PET-OMAD-S (machine-learned potential) run on Rh5W (P-62m, hexagonal) finished: bulk modulus = 304 GPa
optB88-vdW run on CaMg5As4 (P-3m1) finished: enthalpy of formation = -0.89 eV atom⁻¹
HSE06 run on V3Mo3Ni2 (R32) finished: enthalpy of formation = -0.05 eV atom⁻¹
PBEsol run on Ge2LaZn2 (P-3m1, trigonal) finished: volume = 21.3 Å3/atom
PET-OMat-S (machine-learned potential) run on AgTeTl (P4/nmm, tetragonal) (remark: without LO-TO splitting) finished: highest Γ-point phonon frequency = 103 cm⁻¹
r2SCAN run on AlAsInP (P3m1, trigonal) finished: calculated energy band gap = 1.70 eV
rVV10 run on S3Se3Ti2Zr (P3m1, trigonal) finished: calculated energy band gap = 0.00 eV
rVV10 run on Al3GaS2Se2 (Pm, monoclinic) finished: volume = 24.1 Å3/atom
HSE06 run on BaBi2Te4 (R-3m) finished: calculated energy band gap = 1.00 eV
SevenNet-l3i5 (machine-learned potential) run on As2CuSc3Te2 (P-4m2, tetragonal) finished: elastic constant C44 = 7.24 GPa, ν_VRH = 0.429, v_L (polycrystal) = 3.520 km s⁻¹, shear sound speed (polycrystalline) = 1.238 km s⁻¹, θ_D from elastic constants = 135.1 K
SOGGA run on BiCuIn2Se2 (I-4m2, tetragonal) finished: lowest optical phonon frequency at Γ (imaginary shown as negative) = 17.01 cm⁻¹
MACE-MPA-0 (machine-learned potential) run on Ga2In3N5 (R3m) finished: bulk modulus = 120 GPa
r2SCAN run on CCrNTi (R3m, rhombohedral), at 7.5 GPa finished: volume = 9.2 Å3/atom
HSE06 run on As2Co2Zr (I4/mmm, tetragonal) finished: electronic density of states near the Fermi level (within about 0.2 eV) = 0.268 states/eV per atom, spin polarisation near the Fermi level = -22.56 %, maximum local spin moment = 0.977 μ_B
PBEsol run on Ba2NiO6Se (Fm-3m, cubic) (remark: not the ground state) finished: bulk modulus = 138 GPa
SevenNet-l3i5 (machine-learned potential) run on As3GaIn6P4 (R3m, rhombohedral) finished: elastic constant C44 = 27.59 GPa, ν_VRH = 0.272, empirical Vickers hardness estimate = 4.561 GPa, v_L (polycrystal) = 4.450 km s⁻¹, shear sound speed (polycrystalline) = 2.489 km s⁻¹, θ_D from elastic constants = 275.2 K